Simulation summary

zinc monoxide, Mg–Cu complex (Mg_Zn–Cu_Zn), charge +1, spin 1, about C1 symmetry, nucleus: Zn with 4 O at 1.95 to 2.04 Å, 3.29 Å from the atom with the most spin by PBEsol on HSE06 geometries (remark: the isotropic part lacks core polarization) → a_iso(⁶⁷Zn) -3.23 MHz, ⁶⁷Zn anisotropic hyperfine constant b (A∥ = a + 2b) -0.62 MHz